Sn3GeSi6 [No. 8], Ga(Sn) defect (site 1 of 3), 1 out of 9
functional: r²SCAN
lattice parameter a: 13.58 angstrom
b lattice parameter: 4.028 angstrom
c: 10.04 angstrom
mean dopant–neighbour distance over the 4 closest atoms: 2.463 angstrom
lattice volume change on a per-atom basis: -1.550 %

Ta4ZnGaC2 [No. 187], Ge(Ga) defect, 1 out of 4
functional: GGA-PBEsol
remark: doubtful
substitution energy E_sub: 0.1 eV